DFT results

LaNiO3 (R-3c), Si substituting for Ni, 1 in 8 / HSE06 / average DOS within approximately ±0.4 eV of the Fermi level 0.017 states/eV per atom / cell spin magnetic moment 8 μB / largest single-site spin moment (m_max) 1.608 μB
Co2 Ga4 Hf3 (P-6, hexagonal), Sn at the Ga position (9-fold site), 12.5% Sn / vdW-DF2 / average DOS within approximately ±0.4 eV of the Fermi level 0.464 states/eV per atom
SrPt2SnAs (P21/m), (100) surface, 9.1 Å film / r²SCAN / average DOS within approximately ±0.2 eV of the Fermi level 0.508 states/eV per atom
Al1 As3 Ga3 In2 Sb3 (P1, triclinic) / SCAN / optical reflectivity at a wavelength of 589 nm 41.55 % / n(589 nm) 4.250 / extinction coefficient k at 589 nm 1.234 / n(193 nm) 0.989 / extinction coefficient k at 193 nm 2.399
C5 Ta2 W1 Zr2 (Cm, monoclinic), neutral C vacancy (site 3 of 5), 30-atom cell, from the pure elements / r2SCAN+rVV10 / E_form 1.14 eV
Co1 Mg2 Zn3 (R-3m, rhombohedral), neutral Zn-on-Mg antisite, 24-atom cell / PBEsol / average DOS within approximately ±0.4 eV of the Fermi level 0.464 states/eV per atom
Co4 Fe1 Ga3 (R-3m, rhombohedral), neutral Co vacancy (14-fold site), 32-atom cell, from the pure elements / PBEsol / E_form 0.68 eV
Bi1 Ga2 P1(110) slab (I-42d, tetragonal), 8.3 Å film / WC / ionization potential (IP) 4.63 eV
Mo1 O8 Ti1 V2 (Immm, orthorhombic) / PBEsol / average DOS within approximately ±0.4 eV of the Fermi level 0.544 states/eV per atom / electron spin polarization in an energy window around EF 50.30 % / largest single-site spin moment (m_max) 1.038 μB
Pt1 S1 (P42/m, tetragonal), Ag at the Pt position (site 2 of 3), 1 in 16 / optB88-vdW (remark: doubtful: it includes the strain energy of another functional's geometry) / substitution energy 0.73 eV
Y3Sc7 (C2/m), (110) surface, 9.0 Å film / LDA (remark: doubtful: it includes the strain energy of another functional's geometry) / E_surf 1.29 J/m2
La1 Mg9 Sc2 (C2/m, monoclinic), Ti at the Sc position, 1 in 6 / SevenNet-0 (machine-learned potential) / substitution energy 0.89 eV
RhZnBi4 (P4/mmm) / HSE06 / bulk modulus B 70 GPa
MgHf2C (R3m), (11-20) surface, 8.1 Å film / HISS / work function 3.42 eV
Cd1 S1 (R3m, rhombohedral), neutral S vacancy (site 4 of 4), 32-atom cell, Cd-rich / optB86b-vdW (remark: doubtful: it includes the strain energy of another functional's geometry) / E_form 1.37 eV
Al1 Ga1 In2 Mg2 O8 (Cm, monoclinic) / RS-DDH / calculated band gap Eg 4.31 eV
La2 Pt1 Si2(010) slab (C2/m, monoclinic), 4.3 Å film / TM / work function 2.43 eV
In1 Sb1 Se5 Sn2 (Cmc21, orthorhombic), freestanding sheet, 2 layers / HSE06 / calculated band gap Eg 1.28 eV
PtAuBi6 (C2/m), neutral Au vacancy, 32-atom cell / HSE12 / average DOS within approximately ±0.4 eV of the Fermi level 0.396 states/eV per atom
S8 Sn2 Ti1 V1 (C2/m, monoclinic), neutral Sn self-interstitial, 24-atom cell, from the pure elements / LDA (remark: doubtful: it includes the strain energy of another functional's geometry) / E_form -1.22 eV
CuGa3P2S2 (P-4m2) / r²SCAN / unit-cell edge length a 3.803 Å / unit-cell parameter c 10.75 Å / crystal density 4.259 g/cm3 / average nearest-neighbor distance ⟨dNN⟩ 2.322 Å / Ga–neighbour distance averaged over the 4 closest atoms 2.339 Å
Fe1 Ir3 (Pm-3m, cubic), Sn at the Fe position, 1 in 8 / TM / electron spin polarization in an energy window around EF 24.27 %
F1 Na3 Te1 (R-3m, rhombohedral), Sb at the Te position, 1 in 7 / HLE17 / cell spin magnetic moment 0.991 μB / largest single-site spin moment (m_max) 0.307 μB
Ir1 Pd1 Pt6 (P4/mmm, tetragonal), neutral Ir vacancy, 32-atom cell, from the pure elements / optB88-vdW (remark: doubtful: it includes the strain energy of another functional's geometry) / E_form 0.24 eV